{"compound": "rhombohedral CaBi2TiO6", "space_group": "R3", "method": "r2SCAN meta-GGA", "pressure coefficient of the band gap dE_g/dP [meV/GPa]": -31.0, "computed ∂Eg/∂(ln V) [eV]": 2.30, "computed change in the smallest direct energy gap per unit volumetric strain [eV]": 1.51, "bulk modulus under hydrostatic loading [GPa]": 74.1}
{"compound": "C4H16B2N2", "space_group": "P-1", "method": "r2SCAN+rVV10", "pressure coefficient of the band gap dE_g/dP [meV/GPa]": -49.1, "computed ∂Eg/∂(ln V) [eV]": 0.47, "computed change in the smallest direct energy gap per unit volumetric strain [eV]": -3.15, "bulk modulus under hydrostatic loading [GPa]": 9.5}
{"compound": "ottemannite Sn2S3", "space_group": "Pnma", "method": "r2SCAN+rVV10", "pressure coefficient of the band gap dE_g/dP [meV/GPa]": -146, "computed ∂Eg/∂(ln V) [eV]": 3.95, "computed change in the smallest direct energy gap per unit volumetric strain [eV]": 4.00, "bulk modulus under hydrostatic loading [GPa]": 27.0}
{"compound": "orthorhombic SrLuCuS3", "space_group": "Cmcm", "method": "r2SCAN meta-GGA", "pressure coefficient of the band gap dE_g/dP [meV/GPa]": -18.5, "computed ∂Eg/∂(ln V) [eV]": 1.16, "computed change in the smallest direct energy gap per unit volumetric strain [eV]": 0.23, "bulk modulus under hydrostatic loading [GPa]": 62.7}
{"compound": "orthorhombic MgBeO2", "space_group": "Pna2_1", "method": "r2SCAN meta-GGA", "pressure coefficient of the band gap dE_g/dP [meV/GPa]": 39.3, "computed ∂Eg/∂(ln V) [eV]": -6.54, "computed change in the smallest direct energy gap per unit volumetric strain [eV]": -6.54, "bulk modulus under hydrostatic loading [GPa]": 166}
{"compound": "rhombohedral RbCd(NO2)3", "space_group": "R3", "method": "r2SCAN meta-GGA", "pressure coefficient of the band gap dE_g/dP [meV/GPa]": -46.3, "computed ∂Eg/∂(ln V) [eV]": 1.66, "computed change in the smallest direct energy gap per unit volumetric strain [eV]": 1.64, "bulk modulus under hydrostatic loading [GPa]": 35.8}
{"compound": "orthorhombic K2PdBi2", "space_group": "Cmcm", "method": "r2SCAN+rVV10", "pressure coefficient of the band gap dE_g/dP [meV/GPa]": -18.9, "computed ∂Eg/∂(ln V) [eV]": 0.38, "computed change in the smallest direct energy gap per unit volumetric strain [eV]": 0.91, "bulk modulus under hydrostatic loading [GPa]": 19.9}
{"compound": "Mg6CoO8", "space_group": "Fm-3m", "method": "r2SCAN+U", "pressure coefficient of the band gap dE_g/dP [meV/GPa]": 7.9, "computed ∂Eg/∂(ln V) [eV]": -1.22, "normalized volume derivative of the magnetic moment, (V/M)(dM/dV)": 0.83, "bulk modulus under hydrostatic loading [GPa]": 154}
{"compound": "Sr2SnGeSe4", "space_group": "P2/m", "method": "r2SCAN+rVV10", "pressure coefficient of the band gap dE_g/dP [meV/GPa]": -18.6, "computed ∂Eg/∂(ln V) [eV]": 0.97, "computed change in the smallest direct energy gap per unit volumetric strain [eV]": 0.97, "bulk modulus under hydrostatic loading [GPa]": 52.1}
{"compound": "LaPdF6", "space_group": "P-1", "method": "r2SCAN meta-GGA", "pressure coefficient of the band gap dE_g/dP [meV/GPa]": -37.7, "computed ∂Eg/∂(ln V) [eV]": 1.39, "computed change in the smallest direct energy gap per unit volumetric strain [eV]": 1.38, "normalized volume derivative of the magnetic moment, (V/M)(dM/dV)": 0.02, "bulk modulus under hydrostatic loading [GPa]": 36.8}
{"compound": "cubic Sr4SeS3", "space_group": "Pm-3m", "method": "r2SCAN+rVV10", "pressure coefficient of the band gap dE_g/dP [meV/GPa]": -40.0, "computed ∂Eg/∂(ln V) [eV]": 2.09, "computed change in the smallest direct energy gap per unit volumetric strain [eV]": 2.09, "bulk modulus under hydrostatic loading [GPa]": 52.2}
{"compound": "monoclinic NaSmCoWO6", "space_group": "P2_1", "method": "r2SCAN+U", "remark": "4f levels left out; 4f moments left out", "pressure coefficient of the band gap dE_g/dP [meV/GPa]": -20.7, "computed ∂Eg/∂(ln V) [eV]": 2.96, "computed change in the smallest direct energy gap per unit volumetric strain [eV]": 2.66, "normalized volume derivative of the magnetic moment, (V/M)(dM/dV)": 0.02, "bulk modulus under hydrostatic loading [GPa]": 143}
{"compound": "In3O3(PO4)", "space_group": "R3m", "method": "r2SCAN meta-GGA", "pressure coefficient of the band gap dE_g/dP [meV/GPa]": 65.9, "computed ∂Eg/∂(ln V) [eV]": -7.25, "computed change in the smallest direct energy gap per unit volumetric strain [eV]": -7.25, "bulk modulus under hydrostatic loading [GPa]": 110}
{"compound": "rhombohedral Sr4AgF10", "space_group": "R-3m", "method": "r2SCAN meta-GGA", "pressure coefficient of the band gap dE_g/dP [meV/GPa]": -14.4, "computed ∂Eg/∂(ln V) [eV]": 1.09, "computed change in the smallest direct energy gap per unit volumetric strain [eV]": 1.09, "normalized volume derivative of the magnetic moment, (V/M)(dM/dV)": 0.04, "bulk modulus under hydrostatic loading [GPa]": 75.5}
{"compound": "triclinic C10H16CoO10", "space_group": "P-1", "method": "r2SCAN+U+rVV10", "pressure coefficient of the band gap dE_g/dP [meV/GPa]": 3.4, "computed ∂Eg/∂(ln V) [eV]": -0.06, "computed change in the smallest direct energy gap per unit volumetric strain [eV]": -0.06, "normalized volume derivative of the magnetic moment, (V/M)(dM/dV)": -0.01, "bulk modulus under hydrostatic loading [GPa]": 18.1}
{"compound": "monoclinic Ba2P7Br", "space_group": "P2_1/m", "method": "r2SCAN+rVV10", "pressure coefficient of the band gap dE_g/dP [meV/GPa]": -109, "computed ∂Eg/∂(ln V) [eV]": 3.79, "computed change in the smallest direct energy gap per unit volumetric strain [eV]": 3.29, "bulk modulus under hydrostatic loading [GPa]": 34.6}
{"compound": "monoclinic C10H10ClNO", "space_group": "P2_1", "method": "r2SCAN+rVV10", "pressure coefficient of the band gap dE_g/dP [meV/GPa]": -57.2, "computed ∂Eg/∂(ln V) [eV]": 0.77, "computed change in the smallest direct energy gap per unit volumetric strain [eV]": 0.72, "bulk modulus under hydrostatic loading [GPa]": 13.4}
{"compound": "Ag2AlF5", "space_group": "Immm", "method": "r2SCAN meta-GGA", "pressure coefficient of the band gap dE_g/dP [meV/GPa]": -11.8, "computed ∂Eg/∂(ln V) [eV]": 0.83, "computed change in the smallest direct energy gap per unit volumetric strain [eV]": 0.69, "bulk modulus under hydrostatic loading [GPa]": 70.0}
{"compound": "trigonal Ga2Cr4O9", "space_group": "P-3c1", "method": "r2SCAN+U", "pressure coefficient of the band gap dE_g/dP [meV/GPa]": 9.5, "computed ∂Eg/∂(ln V) [eV]": -2.24, "computed change in the smallest direct energy gap per unit volumetric strain [eV]": -2.24, "normalized volume derivative of the magnetic moment, (V/M)(dM/dV)": 0.22, "bulk modulus under hydrostatic loading [GPa]": 235}
{"compound": "monoclinic Ca5ZnO6", "space_group": "C2/m", "method": "r2SCAN meta-GGA", "pressure coefficient of the band gap dE_g/dP [meV/GPa]": 61.9, "computed ∂Eg/∂(ln V) [eV]": -7.67, "computed change in the smallest direct energy gap per unit volumetric strain [eV]": -7.71, "bulk modulus under hydrostatic loading [GPa]": 124}
{"compound": "monoclinic RbCuPdSe5", "space_group": "P2_1/m", "method": "r2SCAN meta-GGA", "pressure coefficient of the band gap dE_g/dP [meV/GPa]": -1.4, "computed ∂Eg/∂(ln V) [eV]": 0.03, "computed change in the smallest direct energy gap per unit volumetric strain [eV]": -0.25, "bulk modulus under hydrostatic loading [GPa]": 24.6}
{"compound": "triclinic C10H11NO3S", "space_group": "P-1", "method": "r2SCAN+rVV10", "pressure coefficient of the band gap dE_g/dP [meV/GPa]": -97.9, "computed ∂Eg/∂(ln V) [eV]": 1.27, "computed change in the smallest direct energy gap per unit volumetric strain [eV]": 1.08, "bulk modulus under hydrostatic loading [GPa]": 13.0}
{"compound": "2H-LiNbS2", "space_group": "P63/mmc", "method": "r2SCAN meta-GGA", "pressure coefficient of the band gap dE_g/dP [meV/GPa]": 1.1, "computed ∂Eg/∂(ln V) [eV]": -0.09, "bulk modulus under hydrostatic loading [GPa]": 84.5}
{"compound": "monoclinic BaF4", "space_group": "P2_1/m", "method": "r2SCAN meta-GGA", "pressure coefficient of the band gap dE_g/dP [meV/GPa]": 6.6, "computed ∂Eg/∂(ln V) [eV]": -0.42, "bulk modulus under hydrostatic loading [GPa]": 63.2}
{"compound": "monoclinic SrPbCdO2Br2", "space_group": "Cm", "method": "r2SCAN meta-GGA", "pressure coefficient of the band gap dE_g/dP [meV/GPa]": -7.5, "computed ∂Eg/∂(ln V) [eV]": 0.29, "computed change in the smallest direct energy gap per unit volumetric strain [eV]": 0.00, "bulk modulus under hydrostatic loading [GPa]": 38.5}
{"compound": "InAlS2", "space_group": "C2/c", "method": "r2SCAN+rVV10", "pressure coefficient of the band gap dE_g/dP [meV/GPa]": -174, "computed ∂Eg/∂(ln V) [eV]": 4.14, "computed change in the smallest direct energy gap per unit volumetric strain [eV]": 3.68, "bulk modulus under hydrostatic loading [GPa]": 23.8}
{"compound": "tetragonal SnGeVO6", "space_group": "P4_2nm", "method": "r2SCAN+U", "pressure coefficient of the band gap dE_g/dP [meV/GPa]": 2.8, "computed ∂Eg/∂(ln V) [eV]": -0.66, "computed change in the smallest direct energy gap per unit volumetric strain [eV]": -0.43, "normalized volume derivative of the magnetic moment, (V/M)(dM/dV)": 0.60, "bulk modulus under hydrostatic loading [GPa]": 238}
{"compound": "monoclinic MnInSn2S5", "space_group": "P2_1", "method": "r2SCAN+rVV10", "pressure coefficient of the band gap dE_g/dP [meV/GPa]": -98.7, "computed ∂Eg/∂(ln V) [eV]": 2.45, "computed change in the smallest direct energy gap per unit volumetric strain [eV]": 1.88, "normalized volume derivative of the magnetic moment, (V/M)(dM/dV)": 0.01, "bulk modulus under hydrostatic loading [GPa]": 24.8}
{"compound": "orthorhombic lead(II) oxide (PbO)", "space_group": "Pnma", "lab value": "PbO (massicot, Pbcm): bulk modulus 22.7 GPa (single crystal, isothermal, single-crystal XRD compression)", "method": "r2SCAN+rVV10", "pressure coefficient of the band gap dE_g/dP [meV/GPa]": -67.3, "computed ∂Eg/∂(ln V) [eV]": 1.68, "computed change in the smallest direct energy gap per unit volumetric strain [eV]": 3.02, "bulk modulus under hydrostatic loading [GPa]": 25.0}
{"compound": "Ba3CrN4", "space_group": "Pnma", "method": "r2SCAN meta-GGA", "pressure coefficient of the band gap dE_g/dP [meV/GPa]": -8.2, "computed ∂Eg/∂(ln V) [eV]": 0.61, "computed change in the smallest direct energy gap per unit volumetric strain [eV]": 0.61, "bulk modulus under hydrostatic loading [GPa]": 75.0}
{"compound": "trigonal SrZnMnF6", "space_group": "P312", "method": "r2SCAN+U", "pressure coefficient of the band gap dE_g/dP [meV/GPa]": 2.0, "computed ∂Eg/∂(ln V) [eV]": -0.14, "computed change in the smallest direct energy gap per unit volumetric strain [eV]": -0.37, "normalized volume derivative of the magnetic moment, (V/M)(dM/dV)": 0.00, "bulk modulus under hydrostatic loading [GPa]": 69.0}
{"compound": "monoclinic BaSi(AsO4)2", "space_group": "C2/m", "method": "r2SCAN meta-GGA", "pressure coefficient of the band gap dE_g/dP [meV/GPa]": 41.4, "computed ∂Eg/∂(ln V) [eV]": -2.72, "computed change in the smallest direct energy gap per unit volumetric strain [eV]": -1.05, "bulk modulus under hydrostatic loading [GPa]": 65.8}